DFT results

| compound | space group | case | functional | remark | result |
|---|---|---|---|---|---|
| RhTeBr | P3m1 | sheet, 1 layer | evGW0@PBEsol | - | theoretical smallest direct gap 2.822 eV |
| Hf$_2$Nb$_2$TiC$_5$ | R3m | Ag substituting for Ti, 1 in 4 | DFT (r2SCAN) | - | density of states within about 0.4 eV of the Fermi level 0.324 states/eV per atom |
| TiGe$_2$ | P2$_1$/m | - | DFT-PBEsol | - | bulk modulus 119 GPa |
| Ca2Ni | Pnma | (010) surface, 7.9 Å film | DFT-PBEsol | - | theoretical band gap 0.0 eV |
| MgY2Ag | - | (110) film, about 10 Å thick, with Cd for the outermost Ag | MS-B86bl | - | theoretical band gap 0.0 eV |
| HfCoSi | Pnma | (010) surface, 3.8 Å film | DFT (r2SCAN) | - | surface energy 2.6 J/m² |
| La4Ag3Cu | P4/mmm | - | DFT (r2SCAN) | - | density of states within about 0.4 eV of the Fermi level 0.969 states/eV per atom |
| BaSrSi (1 0 0) surface | Pnma | 16.8 Å film | DFT (LDA) | - | ionization energy 0.8 eV |
| Au$_2$In$_2$SnBi | R3m | - | r2SCAN+SOC | doubtful: it includes the strain energy of another functional's geometry | formation energy -0.1 eV per atom |
| Rb$_2$InBiBr$_5$Cl | P1 | - | SOGGA11-X | doubtful: it includes the strain energy of another functional's geometry | energy of mixing from Rb2InBiCl6 and Rb2InBiBr6 in the R3 structure -0.868 meV/atom |
| Nb$_4$SbSe$_8$ (0 0 1) surface | F$\bar{4}$3m | 5.3 Å film | hybrid DFT (HSE06) | doubtful: it includes the strain energy of another functional's geometry | surface energy 0.3 J/m² |
| Ga$_3$AlN$_2$Sb$_2$ | P1 | neutral Ga vacancy (site 1 of 6), 32-atom cell | DFT (r2SCAN) | doubtful: the result may have an error that comes from the set-up or the analysis | mean outward shift of the defect site's first shell of neighbours 0.211 Å |
| Ir$_2$B$_3$ (10$\bar{1}$0) surface | P6$_3$/mmc | 8.0 Å film | DFT-PBEsol | - | surface energy 2.0 J/m² |
| BaPd$_2$Cu$_3$ | P6/mmm | Au substituting for Pd, 1 in 12 | optB88-vdW | - | density of states within about 0.4 eV of the Fermi level 0.305 states/eV per atom |
| Hf$_2$S$_3$Se | Pm | two-dimensional structure, 1 layer | GW (G0W0 from r2SCAN) | - | theoretical band gap 2.5 eV |
| Nb$_3$MoCo$_8$ | P3m1 | - | DFT (r2SCAN) | - | formation energy -0.1 eV per atom |
| Bi$_2$Te$_2$Se (0 0 1) surface | P2$_1$/m | 11.9 Å film | DFT-PBEsol | - | ionization energy 4.1 eV |
| GaAlAs2 | P1 | neutral Kr interstitial, 24-atom cell, from the pure elements | PET-OMat-S (machine-learned potential) | - | formation energy 5.1 eV |
| Cd$_3$Se$_2$Te | Imm2 | - | DFT (LDA) | - | theoretical widest gap near the Fermi level 0.202 eV; theoretical gap between filled and empty levels 0.202 eV |
| Fr$_2$CuF$_5$ | P4/mmm | O substituting for F (5-fold site), 20% O | DFT (r2SCAN) | doubtful | density of states within about 0.4 eV of the Fermi level 0.368 states/eV per atom; spin polarisation near the Fermi level -1.61 % |
| TiWNi2Si2 | P21/m | - | DFT-PBEsol | - | elastic Debye temperature 489.7 K |
| Au$_2$CuSn$_3$ | Cmcm | Pt substituting for Au, 25% Pt | DFT (r2SCAN) | - | lattice constant a 4.186 Å; lattice constant b 22.17 Å; lattice constant c 5.458 Å; mean distance from the doped site to its 8 nearest neighbours 2.753 Å; change in volume per atom -2.410 % |
| AuNiBi2 | P-3m1 | - | hybrid DFT (HSE06) | - | density of states within about 0.2 eV of the Fermi level 0.347 states/eV per atom; mean Fermi velocity 8.366 10⁵ m/s |
| Y$_3$NiGa$_3$Sn$_2$ (10$\bar{1}$0) surface | P$\bar{6}$2m | 6.2 Å film | DFT (r2SCAN) | - | mean distance to the nearest neighbour 2.724 Å; distance between the film's outermost nuclei 4.585 Å; shortest distance between two atoms 2.619 Å |